{"compound": "gas-phase DEA reaction MoO2HCl + e⁻ → MoO2Cl⁻ + H", "method": "PBE0-D3(BJ)//ωB97X-D3(BJ)", "remark": "not checked against measurements; a ground state's spin is unsure", "thermochemical threshold energy at 0 K [eV]": 0.38}
{"compound": "pyrrole adsorbed on bare TiN(100)", "system": "coverage 0.86 per nm², intact", "method": "r²SCAN+rVV10", "deformation energy of the surface [eV]": 0.05, "deformation energy of the adsorbate [eV]": 0.01, "interaction energy of the deformed adsorbate and surface [eV]": -0.85, "nonlocal dispersion term of the adsorption energy [eV]": -0.40}
{"compound": "RhSi (rhodium monosilicide)", "space_group": "P2_13, No. 198", "system": "free-standing 1.08 nm thick (111) film, asymmetric slab of 16 atomic layers, Rh-terminated top surface cut 0.81 Å above the next Si layer", "method": "PBEsol on rescaled r²SCAN geometries", "remark": "not checked against measurements", "excess energy over the bulk crystal (0 K) [eV/atom]": 0.325, "excess energy per nominal surface area (0 K) [J/m²]": 2.20}
{"compound": "hydroxylated bixbyite In2O3(111) with 3.4 bridging OH/nm²", "system": "reaction O-H* + Si2Cl6 → O-Si(SiCl3)Cl2* + HCl (first ligand exchange; SiCl3 = trichlorosilyl), slab model with a 1.78 nm² lateral cell", "method": "r²SCAN+rVV10", "zero-point correction to the adsorption energy before reaction [eV]": 0.07}
{"compound": "amorphous WO3, OH coverage 4.1 nm⁻² (native WOx model)", "system": "ethanol adsorbed, 1.46 nm² supercell, gas pressure 10 Pa", "method": "transition-state theory on ωB97M-V//r²SCAN+rVV10", "remark": "not checked against measurements; one patch of a glass that a learned potential made", "log10 of the equilibrium fractional coverage by the intact molecule, ignoring reactions (250 °C)": -6.0}
{"compound": "alpha-cristobalite SiO2 (101) surface carrying 4.9 × 10¹⁴ single silanols/cm²", "system": "band of the antisymmetric Hf-O stretch of OH bonded to Hf (one mode per cell) at the reacting site before the step Hf-O-H* + SiH3(NiPr2) → Hf-O-SiH3* + HNiPr2 (earlier: HfCl4 binds at O-H and loses Cl as HCl, then H2O replaces the grafted group's Cl with OH, releasing HCl (three times)), computational cell 1.6 nm² in area", "method": "r²SCAN+rVV10", "mean length of the stretching bonds [Å]": 2.025, "Cartesian force constant between the bond's two atoms (along the bond) [eV/Å²]": 14.6}
{"compound": "c-elemental silicon", "system": "vacancy–fluorine complex (V_{Si}–F_{i}), charge 0, spin 1/2, about Cs symmetry, nucleus: Si with 4 Si at 2.35 to 2.36 Å, 3.74 Å from the atom with the most spin, mean of 2 alike", "method": "DD-PBE0 on HSE06 geometries", "net spin on the atom (in its Voronoi cell) [electrons]": 0.033}
{"compound": "InGaZnO4 (indium gallium zinc oxide)", "space_group": "P2/m, No. 10", "system": "magnesium–fluorine complex (Mg_{Zn}–F_{i}), Ga and Zn ordered in rows, charge 0, spin 1/2, about C1 symmetry, nucleus: Mg with 1 F at 1.88 Å and 5 O at 1.96 to 2.18 Å, part of the defect, 2.18 Å from the atom with the most spin", "method": "PBEsol on HSE06 geometries", "remark": "a lower, rearranged state exists", "quadrupole coupling eQVzz/h of ²⁵Mg [MHz]": -9.80, "net spin on the atom (in its Voronoi cell) [electrons]": 0.002}
{"compound": "fluorine–bromine neutral-atom pair in isolation", "system": "lowest state found, E(AB) − E(A) − E(B)", "method": "scalar-relativistic Hartree-Fock", "remark": "not checked against measurements", "interaction energy (1.6 Å apart) [eV]": -0.200}
{"compound": "amorphous Si3N4 with 4.3 NH2 and 4.3 NH per nm²", "system": "reaction N-H* + Hf(NMe2)4 → N-Hf(NMe2)3* + HNMe2 (Hf(NMe2)4 = tetrakis(dimethylamido)hafnium) at a full inhibitor layer of 2,2,6,6-tetramethyl-3,5-heptanedione (enol) (bound by Hthd + NH2* → C11H19O2* + NH3; 1.7 per nm²), 1.16 nm² cell", "method": "r²SCAN+rVV10", "remark": "not checked against measurements; from a constrained structure, not a true saddle; its edge-sharing tetrahedra may be unusually reactive; one patch of a glass that a learned potential made; the slab has a lower form", "transition-state energy (relative to the separated reactants) [eV]": 5.46, "activation barrier (from the adsorbed state) [eV]": 6.14, "shift of the transition-state energy by the inhibitor (inhibited less uninhibited surface, each at its best site) [eV]": 6.37}
{"compound": "reaction [TeO(OH)5]⁻ + H2O2 ⇌ [TeO(HO2)(OH)4]⁻ + H2O in aqueous solution", "system": "ligand, in any protonation state: peroxide", "method": "r²SCAN-D4/SMD//B3LYP-D4 with 12 explicit outer waters", "remark": "not checked against measurements, and ωB97M-V/SMD's mean absolute error on binding constants is 1.8 log units", "log10 of the equilibrium constant at 25 °C": -0.3}
{"compound": "F-doped Σ5 (310)[001] symmetric tilt grain boundary in fcc Ir", "system": "sitting substitutionally on Ir positions, solute excess counted as 1.07 solute atoms per nm²", "method": "PBEsol + Landauer transport", "remark": "the same calculation in r2SCAN missed its lab check on pure metals' clean boundaries; may not be converged", "specific resistance added to the clean boundary's [fΩ m²]": 0.004, "specific resistance [fΩ m²]": 0.788, "mean electron reflection probability [%]": 61.8, "Landauer conductance per area [×10¹⁵ S/m²]": 0.7851}